* As1 O1 Sc1 Sr1 [Pmc21]: r²SCAN valence-band separation Ev1 − Ev2 0.16 eV
* Bi1 Ca6 Ni2 [Immm]: r²SCAN plasma energy 1.93 eV, root-mean-square Fermi velocity 2.80 ×10⁵ m/s, product of resistivity and mean free path 40.7 ×10⁻¹⁶ Ω m², ωp,min 1.49 eV, highest plasma frequency ωp in any direction 2.54 eV, ρ × λ (best axis) 28.2 ×10⁻¹⁶ Ω m²
* Cu1 F8 In2 [C2/m]: r²SCAN+U average Cu Bader charge 1.50 e, average In Bader charge 2.24 e, average F Bader charge -0.75 e
* C1 O7 Si1 Y2 [P-1]: r²SCAN calculated volume deformation potential of the minimum direct band gap -1.83 eV, bulk modulus under hydrostatic loading 137 GPa
* Mg2Pd3Sb2 [R3m]: r²SCAN real part ε1 of the complex permittivity for 633 nm light 2.7, imaginary relative permittivity (2nk) at 633 nm 5.3
* Au2 Ba1 Mg1 [R-3m]: r²SCAN ħω_p (intraband, unscreened) 4.87 eV, lowest bare plasma energy over all polarisations 3.46 eV, lowest-energy plasmon 7.32 eV, plasmonic quality factor −ε1/ε2 at 633 nm 0.44, solar-weighted absorptance of an optically thick sample 39 %, T_lum (film thickness 10 nm) 42 %
* As1 F10 H2 Tl1 [P21/c]: r²SCAN+rVV10 K0 26 GPa
* Ba2 F2 Se3 Sn1 [Pnma]: r²SCAN+rVV10 c-axis hole effective mass 0.77 mₑ, a-axis hole mass mh,a 1.2 mₑ, mh* (∥ b) 16 mₑ
* B1 Fe1 H1 O9 P2 Rb1 [P21/c]: r²SCAN+U hole mass mh at 12 degrees from [101] 4.8 mₑ, mh* (∥ b) 12 mₑ, hole mass mh at 13 degrees from [10−1] 23 mₑ
* Sc4AuC2S [P-6m2]: r²SCAN elastic stiffness constant C11 226 GPa, elastic stiffness constant C12 71.8 GPa, elastic stiffness constant C13 73.4 GPa, elastic stiffness constant C33 205 GPa, elastic stiffness constant C44 53.0 GPa
* Ho2 In1 Ni2 [P4/mbm]: r²SCAN resistivity × MFP, worst axis 17.9 ×10⁻¹⁶ Ω m²
* Ag4 Ba2 Bi3 Ge1 [P-4m2]: r²SCAN+rVV10 4p orbital population per Ge atom (occupied states) 3.1, centre of gravity of the occupied Ge 4p states with respect to the Fermi energy -2.33 eV, 6s orbital population per Bi atom (occupied states) 1.8, centre of gravity of the occupied Bi 6s states with respect to the Fermi energy -11.06 eV, 6p orbital population per Bi atom (occupied states) 4.1, centre of gravity of the occupied Bi 6p states with respect to the Fermi energy -2.48 eV
* Rb2Sr2NpO6 [C2/m]: r²SCAN formation enthalpy -2.8 eV atom⁻¹
* C6H8O4Zn [P2/c]: r²SCAN+rVV10 2p orbital population per O atom (occupied states) 4.8, barycentre of the filled part of the O 2p band referenced to the valence band edge Ev -3.00 eV
* C3H8N10O4 [P-1]: r²SCAN+rVV10 elastic stiffness constant C44 9.9 GPa, elastic stiffness constant C55 10.1 GPa, elastic stiffness constant C66 4.7 GPa, elastic stiffness constant C14 -7.0 GPa, elastic stiffness constant C15 -1.2 GPa, elastic stiffness constant C16 -0.3 GPa
* Pt7 V1 [I4/mmm]: r²SCAN L* value 87, a* 1, color parameter b* 2, CIELAB chroma C* 2
* Fe2 Ni5 Pd5 [C2/m]: r²SCAN D(EF) 0.65 per eV per atom
* C7H6Cu2I2N2 [P21/c]: r²SCAN+rVV10 Bader volume averaged over Cu sites 14.5 Å^3, Bader volume averaged over C sites 10.2 Å^3, Bader volume averaged over N sites 14.2 Å^3, Bader volume averaged over H sites 6.1 Å^3, Bader volume averaged over I sites 41.5 Å^3
* Br8 Cs1 Pb2 V1 [P-1]: HSE calculated bandgap energy 2.5 eV
* Ba1 F4 Ge1 O1 [Pbcm]: r²SCAN shifted to the HSE06 gap direct absorption onset at α = 1 μm⁻¹ 6.51 eV, calculated excess of the optical onset over the energy gap 0.23 eV, direct absorption onset at α = 10 μm⁻¹ 8.14 eV, optical absorption coefficient for vertical transitions at a wavelength of 589 nm 0.00 per μm, photovoltaic efficiency limit of a 0.5 μm film from direct optical transitions 0.0 %
* Ag5 Ca4 Si3 [Cm]: r²SCAN orbital-resolved DOS at EF for Ca 3d (eV⁻¹ per Ca atom) 0.37, orbital-resolved DOS at EF for Ag 4d (eV⁻¹ per Ag atom) 0.038, orbital-resolved DOS at EF for Si 3p (eV⁻¹ per Si atom) 0.33
* BaSr2Mn2Si4O14 [C2]: r²SCAN+U magnetisation μ0M 0.32 T
* La4InSn3 [Pmm2]: r²SCAN K0 57 GPa
* Zr2TiPt4Sb4 [I-42m]: r²SCAN K0 127 GPa
* Ba1 Hf1 S6 U1 [P-31c]: HSE calculated bandgap energy 2.2 eV
* Cu3Ti4O12 [Im-3]: r²SCAN density ρ 4.88 g/cm^3
* CaCuPdF6 [P42nm]: r²SCAN+U energy above the hull (EAH) 68 meV per atom, density ρ 4.40 g/cm^3
* Am1 Cr1 O4 [I41/amd]: r²SCAN+U formation enthalpy -2.5 eV atom⁻¹
* Mn3 Si1 W2 [R-3m]: r²SCAN D(EF) 0.56 per eV per atom
* Lu2MnTiO6 [P21/c]: r²SCAN+U formation enthalpy -3.4 eV atom⁻¹
* P2 Ta1 [C2/m]: r²SCAN rigidity modulus 122 GPa, Young's modulus 297 GPa, Poisson's ratio (μ) 0.21, density ρ 8.44 g/cm^3, bulk modulus under hydrostatic loading 170 GPa, universal anisotropy index (5G_V/GR + KV/KR − 6) 0.27 [expt.: density = 8.41 g/cm³ (NbAs2 type)]
* B2 Ni5 O10 Sn1 [Pnma]: r²SCAN+U average electron effective mass 0.50 mₑ